First-principles data

* interstitial O solute at the symmetric Σ5 (310) grain boundary with tilt axis [001] in CsCl-structure NiAl, solute coverage of 1.29 nm⁻²: r²SCAN (remark: not checked against measurements) most-stable-site segregation energy, bulk NiAl same-site reference, negative when bound -2.10 eV